DFT results

formula & case & method & remark & Hill bulk modulus [GPa] & Hill shear modulus [GPa] \\
\hline
Ca-doped, O-deficient tetragonal ZrO$_2$ (P42/nmc) with Ca on 3.12% of cation sites and compensating vacancies on 1.56% of O sites & fully relaxed, single Zr$_{31}$CaO$_{63}$ SQS & r2SCAN+rVV10 & not checked against measurements & 189 & 74 \\